| formula | symmetry | case | functional | remark | result | observed |
|---|---|---|---|---|---|---|
| NbV$_2$Sn | Ama2, #40 | - | PET-MAD-S 1.6 (machine-learned potential) | - | shear modulus (Hill average) 48.10 GPa; Young's modulus (Hill average) 130.2 GPa; Poisson's ratio (Hill average) 0.353; longitudinal speed of sound in a polycrystal 5.136 km/s; transverse speed of sound in a polycrystal 2.449 km/s; elastic Debye temperature 323.9 K | - |
| ordered Rb$_{1.5}$K$_{0.5}$ZnPb | Pm, #6 | on the lattice of Rb3KCd2Pb2 | PET-OMAD-S (machine-learned potential) | - | shear modulus (Hill average) 4.58 GPa; Young's modulus (Hill average) 11.57 GPa; Poisson's ratio (Hill average) 0.264; longitudinal speed of sound in a polycrystal 1.822 km/s; transverse speed of sound in a polycrystal 1.032 km/s; elastic Debye temperature 99.42 K | - |
| PuO | R$\bar{3}$m, #166 | - | MACE-MPA-0 (machine-learned potential) | doubtful | shear modulus (Hill average) 66.68 GPa; Young's modulus (Hill average) 174.0 GPa; Poisson's ratio (Hill average) 0.305; longitudinal speed of sound in a polycrystal 4.100 km/s; transverse speed of sound in a polycrystal 2.172 km/s; elastic Debye temperature 291.3 K | - |
| Co$_2$PtNi$_3$ | R$\bar{3}$m, #166 | - | EAM (force field) | - | shear modulus (Hill average) 68.91 GPa; Young's modulus (Hill average) 185.4 GPa; elastic constant C11 295.0 GPa; elastic constant C12 168.6 GPa; elastic constant C13 132.3 GPa; elastic constant C33 345.0 GPa | - |
| Ba4Al6O12Se | I-43m | - | MACE-MPA-0 (machine-learned potential) | - | shear modulus (Hill average) 36.68 GPa; Young's modulus (Hill average) 93.87 GPa; elastic constant C11 107.0 GPa; elastic constant C12 52.85 GPa; elastic constant C44 44.93 GPa; Poisson's ratio (Hill average) 0.279 | - |
| Ag$_2$CdBr$_2$I$_2$ | P1, #1 | - | PET-OMat-S (machine-learned potential) | - | shear modulus (Hill average) 4.71 GPa; Young's modulus (Hill average) 12.31 GPa; Poisson's ratio (Hill average) 0.307; longitudinal speed of sound in a polycrystal 1.889 km/s; transverse speed of sound in a polycrystal 0.996 km/s; elastic Debye temperature 99.42 K | - |
| ZrSi$_3$C$_4$ | Amm2, #38 | on the lattice of TiSi3C4 | GFN1-xTB (tight binding) | - | shear modulus (Hill average) 61.90 GPa; Young's modulus (Hill average) 172.1 GPa; Poisson's ratio (Hill average) 0.390; longitudinal speed of sound in a polycrystal 9.152 km/s; transverse speed of sound in a polycrystal 3.886 km/s | - |
| KUF$_6$ | R$\bar{3}$, #148 | - | GGA-PBEsol | - | shear modulus (Hill average) 5.83 GPa; Young's modulus (Hill average) 14.99 GPa; elastic constant C11 27.49 GPa; elastic constant C12 12.99 GPa; elastic constant C13 3.25 GPa; elastic constant C33 17.13 GPa | - |
| CoPt2Cu2 | P-3m1 | - | MACE-MPA-0 (machine-learned potential) | - | shear modulus (Hill average) 76.31 GPa; Young's modulus (Hill average) 202.5 GPa; elastic constant C11 329.3 GPa; elastic constant C12 160.5 GPa; elastic constant C13 120.7 GPa; elastic constant C33 299.4 GPa | - |
| Cu$_2$Sn$_3$Pb | Pn$\bar{3}$m, #224 | - | PET-OMat-S (machine-learned potential) | - | shear modulus (Hill average) 15.45 GPa; Young's modulus (Hill average) 42.61 GPa; elastic constant C11 96.98 GPa; elastic constant C12 39.74 GPa; elastic constant C44 9.96 GPa; Poisson's ratio (Hill average) 0.379 | - |
| ordered In$_{0.25}$Al$_{0.75}$P$_{0.25}$As$_{0.75}$ | P3m1, #156 | - | r²SCAN | - | shear modulus (Hill average) 40.65 GPa; Young's modulus (Hill average) 103.1 GPa; elastic constant C11 132.4 GPa; elastic constant C12 49.89 GPa; elastic constant C13 35.81 GPa | - |
| ordered Ba$_{0.5}$Ca$_{0.5}$Cu$_2$O$_3$ | P2$_1$/m, #11 | on the lattice of CaPbCu4O6 | r²SCAN | doubtful: the k-mesh, or the interpolation on it, may be too coarse | shear modulus (Hill average) 14.52 GPa; Young's modulus (Hill average) 40.60 GPa | - |
| Mg$_4$ZrNbFe$_2$Rh$_8$ | I4/mmm, #139 | - | PET-OMat-S (machine-learned potential) | - | shear modulus (Hill average) 67.42 GPa; Young's modulus (Hill average) 177.1 GPa; elastic constant C11 225.6 GPa; elastic constant C12 119.2 GPa; elastic constant C13 125.9 GPa; elastic constant C33 228.2 GPa | - |
| Pd3Au2Ga2 | C2/m | - | PET-OMAD-S (machine-learned potential) | - | shear modulus (Hill average) 24.67 GPa; Young's modulus (Hill average) 69.95 GPa; Poisson's ratio (Hill average) 0.418; longitudinal speed of sound in a polycrystal 3.668 km/s; transverse speed of sound in a polycrystal 1.377 km/s; elastic Debye temperature 186.4 K | - |
| BaZrSe3 | I4/mcm | - | r²SCAN | doubtful: two programs disagree under PBEsol | shear modulus (Hill average) 28.14 GPa; Young's modulus (Hill average) 73.51 GPa; elastic constant C44 19.35 GPa; Poisson's ratio (Hill average) 0.306; longitudinal speed of sound in a polycrystal 4.307 km/s; transverse speed of sound in a polycrystal 2.276 km/s | - |
| cotunnite-type CdF$_2$ | - | on the lattice of CaF2 | PET-MAD-S 1.6+D3(BJ) (machine-learned potential) | - | shear modulus (Hill average) 26.28 GPa; Young's modulus (Hill average) 71.35 GPa; Poisson's ratio (Hill average) 0.357; longitudinal speed of sound in a polycrystal 4.156 km/s; transverse speed of sound in a polycrystal 1.958 km/s; elastic Debye temperature 285.4 K | unstrained CdF2 (Fm-3m): shear modulus 33 GPa; unstrained CdF2 (fluorite, Fm-3m): Poisson's ratio 0.36 (295 K, Hill average of single-crystal constants, ultrasonic pulse), longitudinal speed of sound 4.829 km/s (295 K, Hill average of single-crystal constants, ultrasonic pulse), transverse speed of sound 2.274 km/s (295 K, Hill average of single-crystal constants, ultrasonic pulse), Debye temperature 328.5 K (calorimetric) |